First-principles data

crystal, symmetry, method, ΔH_f [eV per atom]
Co2PtSi6, I4/mmm, DFT (PBE), -0.47